DFT results

We ran mBJ on scheelite-type hafnium germanate (+6.75% shear strain between [100] and [001]) (remark: doubtful) and found that its electron band mass is 0.89 m_0.